Simulation summary

compound	symmetry	system	theory	result	expt.
CrCuBa2F8	Fmmm, orthorhombic	-	PBE	net magnetic moment 0.38 μB/atom	-
OI-HfO2	-	-	SCAN	calculated band gap 4.45 eV	HfO2 (amorphous): band gap 5.7 eV (electron energy loss spectroscopy)
Sn2InCu3Ag2	Pm, monoclinic	shear strain of +4.5% between the [001] and [010] directions	PET-MAD-S 1.6 (machine-learned potential)	energy relative to the unstrained cell 2.460 meV/atom; shear stress 0.983 GPa	-
ZnCdH2F2	Cmmm, orthorhombic	-	PBEsol	longest distance from F to its first shell of neighbours 1.938 Å	-
Al2In2As2SbP	Pm, monoclinic	(100) plane strained biaxially by +2%	PBE	volume 27.7 Å³/atom	-
InAlSc2Y2Sb6	P2/m, monoclinic	-	r2SCAN	calculated band gap 0.00 eV	-
TiOS	P3m1, trigonal	-	vdW-DF	formation energy -2.31 eV/atom	-
In8Se5S3	P3m1, trigonal	-	MACE-MPA-0+D3(BJ) (machine-learned potential)	shear modulus (Hill average) 15.50 GPa; Young's modulus (Hill average) 39.24 GPa; elastic constant C11 70.48 GPa; elastic constant C12 27.04 GPa; elastic constant C13 8.88 GPa; elastic constant C33 38.40 GPa	-
TiZrPbSrO6	P4mm, tetragonal	-	GW (G0W0 from PBE)	calculated smallest direct gap 4.051 eV	-
FeCo3B4	Pm	+0.5% uniaxial strain along [001]	PBE	volume 7.8 Å³/atom	-
Cd2MnZnTe4	Cm	+2% uniaxial strain along [100]	PBEsol	lattice constant a 15.08 Å; lattice constant b 4.457 Å; lattice constant c 7.696 Å; density 5.587 g/cm³; mean distance to the nearest neighbour 2.700 Å; shortest distance from Mn to its first shell of neighbours 2.685 Å	-
ZnBe5Hg3Cd3S12	P31m, trigonal	(0001) plane strained biaxially by -3%	MACE-MPA-0 (machine-learned potential)	volume 19.7 Å³/atom	-
ScNa3As2	Cmmm, orthorhombic	under 8 GPa pressure	PBEsol	longest distance from Na to its first shell of neighbours 2.712 Å; change in volume -18.08 %	-
Rb4EuMg3F12	R-3m	-	PBE+U	lattice constant a 6.205 Å; lattice constant c 31.32 Å	-
L12 PdCu3	Pm-3m	-	PBEsol	density of states within about 0.2 eV of the Fermi level 0.382 states/eV per atom; mean Fermi velocity 6.179 10⁵ m/s	-
SnGeO4	P-42_1m, tetragonal	-	PBE	hole mass (harmonic mean over directions) 1.522 m_e	-
Al2CuAg	P-6m2, hexagonal	-	rSCAN	volume 14.9 Å³/atom	-
NaBiTi2O6	C2/m	-1% biaxial strain in the (100) plane	r2SCAN	energy relative to the unstrained cell 1.630 meV/atom; mean in-plane stress, positive in tension -1.537 GPa	-
Pb3HgSTe3	P3m1	-	HSE03	calculated band gap 0.00 eV	-
NiRu	P4/mmm, tetragonal	[100] axis strained uniaxially by +3%	PET-OMat-S (machine-learned potential)	volume 12.4 Å³/atom	-
NiPS3	C2/m, monoclinic	(001) plane strained biaxially by +1%	rev-vdW-DF2	net magnetic moment 0.00 μB/atom	-
ZnMgO2	P3m1, trigonal	(0001) plane strained biaxially by +3%	PBE	calculated band gap 1.33 eV	Mg0.5Zn0.5O (alloy): band gap 4.5 eV (film, metastable solid solution)
Zn3Cd2MgO6	C222, orthorhombic	-	PBEsol+D3	mean electron effective mass 0.12 m_e	-
TaPt4S10	C2/m	-2% biaxial strain in the (100) plane	PBE+D3(BJ)	energy relative to the unstrained cell 5.767 meV/atom; mean in-plane stress, positive in tension -2.516 GPa	-